DFT results

- FeCuKSe2 (space group I-4m2, tetragonal): r2SCAN ΔE_hull 54 meV/atom, energy of cohesion 3.58 eV per atom, volumetric mass density 4.72 g cm⁻³
- Y6SnP3S2 (space group C2/m): r2SCAN λ_dip (reflectance) 580 nm, dip reflectivity R_dip 27 %
- CoMnRbAs2 (space group I-4m2, tetragonal): r2SCAN site-resolved magnetic moment (Mn) 3.32 μ_B, site-resolved magnetic moment (Co) -1.87 μ_B, site-resolved magnetic moment (As) -0.14 μ_B
- C10H9NO5S (space group P-1): r2SCAN+rVV10 electron density-of-states effective mass 6.6 m_0, effective density of states in the conduction band at 300 K 4.3e+20 cm⁻³, energy separation to the next conduction band 0.04 eV, effective mass of holes 22 m_0, hole density-of-states effective mass 16 m_0, Nv at 300 K 1.6e+21 cm⁻³